Simulation summary

DFT (r2SCAN) run on Cd₂HgSe₃ (space group Cc) finished: calculated band gap = 0.45 eV
DFT (PBEsol) run on Ca₆AlGa₃As₈ (space group P1) finished: longitudinal speed of sound in a polycrystal = 4.679 km/s, transverse speed of sound in a polycrystal = 2.673 km/s, elastic Debye temperature = 308.1 K